First-principles data

Compound	System	Functional	Remark	¹¹⁵In C_Q [MHz]
melt-quenched amorphous InGaZnO4 (quench rate 270 K/ps)	In atom (bonded to 6 O at 2.11 to 2.27 Å), melt-quench model no. 1, without defects	LAK on r2SCAN geometries	such values missed their lab check, which had only other elements; a learned potential made the glass	266